[HSE06] MoSi6W2 (space group C222, orthorhombic): theoretical smallest direct gap = 1.003 eV
[MACE-MPA-0 (machine-learned potential)] MgV4O8 (space group F-43m) (remark: without LO-TO splitting): highest optical phonon frequency at Γ = 548 cm-1
[PBE] AlCu (space group R-3m, rhombohedral), +2.4% biaxial strain in the (10-10) plane: density of electronic states g(E) within roughly 0.2 eV on either side of the Fermi level = 0.328 states/eV per atom, E(ε) − E(0) = 7.324 meV atom⁻¹, mean in-plane stress σ∥ (positive = tensile) = 3.757 GPa
[PBE] Au3Cd (space group P63/mmc) (remark: doubtful): density of electronic states g(E) within roughly 0.2 eV on either side of the Fermi level = 0.234 states/eV per atom
[MACE-MPA-0 (machine-learned potential)] FeRu2Sn (space group Fm-3m, cubic): bulk modulus B = 195 GPa
[MACE-MPA-0 (machine-learned potential)] zinc-blende CdTe (space group F-43m), -1.6% uniaxial strain along [001]: min. optical phonon freq. at Γ (imag. as negative) = 122.7 cm-1
[PET-OMat-S (machine-learned potential)] C6Si5Sn (space group P3m1, trigonal), +2% uniaxial strain along [0001]: E(ε) − E(0) = 6.283 meV atom⁻¹, σ (uniaxial, tension positive) = 8.388 GPa
[r²SCAN] Cl2CuFV (space group C2/m, monoclinic), at 1.5 GPa: d_max from Cu to its first coordination shell = 2.394 angstrom, dilatation ΔV/V = -2.948 %
[HSE06@PBE] K2O6SbTa (space group P4/mmm, tetragonal): theoretical band gap = 2.4 eV
[HSE06@PBE] Bi2KLiO6 (space group R3, rhombohedral), on the lattice of KLiNb2O6: theoretical smallest direct gap = 1.364 eV
[PBEsol] CaSn (space group Cmcm, orthorhombic): density of electronic states g(E) within roughly 0.2 eV on either side of the Fermi level = 0.507 states/eV per atom, temperature of fusion (T_fus) = 1177 K; vs experimental value: melting point 987 °C (incongruent)
[MACE-MPA-0 (machine-learned potential)] C2Ge2Si3Ta (space group Cm, monoclinic) (remark: without LO-TO splitting): highest optical phonon frequency at Γ = 695 cm-1